An O atom (bonded to 3 In and 1 Ga; 2.96 Å from the defect) at interstitial H (charge +1; as a hydroxyl; nearest metals In at 2.5 Å, In at 2.6 Å, In at 2.8 Å, Ga at 2.9 Å and In at 3.0 Å) in a-InGaO (In:Ga = 2:1) was studied in LAK on r2SCAN geometries (remark: such values missed their lab check; a learned potential made the glass; includes a lasting rearrangement of the glass), where its quadrupole coupling C_Q of ¹⁷O equals -2.12 MHz.
An O atom (bonded to 3 In and 1 Zn; 3.33 Å from the defect) at an O vacancy with one H 3.8 Å away (charge -1; as H on metal; the missing O was bonded to 3 In and 1 Zn; the metals nearest to the vacant site are Zn at 1.8 Å, In at 1.8 Å, In at 2.2 Å, Zn at 2.9 Å and In at 3.2 Å) in amorphous In-Zn oxide (In:Zn = 2:1) was studied in LAK on r2SCAN geometries (remark: such values missed their lab check; a learned potential made the glass; it may ionize in a larger cell; metals trap two of the electrons, and in HSE06 such forms are almost never as stable as charge +1), where its quadrupole coupling C_Q of ¹⁷O equals 2.24 MHz.